Simulation summary

We ran DFT (PBEsol) on the point defect Mg(Ga) in wurtzite GaN (P63mc) (1/18 substitution) and found that its lattice constant a is 3.187 Å, its unit-cell edge length c is 5.201 Å, its average distance from the dopant site to its 4 nearest neighbors is 2.042 Å and its ΔV_atom/V_atom is 0.705 %.